Al₃N₂As [#156] by HSE06 → cell volume per atom 13.8 Å^3/atom